Computed values

According to HSE, C on B's site next to C on N's site in h-BN in P63/mmc (at the measured lattice, charge +1, spin 1/2, about C2v symmetry, nucleus: B with 3 N at 1.43 to 1.51 Å, 2.85 Å from the atom with the most spin, mean of 2 alike) has a ¹¹B quadrupolar coupling constant CQ of 3.58 MHz, an EFG asymmetry parameter η of 0.38, a spin density integrated over the atom's Voronoi cell of 0.005 electrons and an atomic p spin population ρp (PAW sphere) of 0.003 electrons.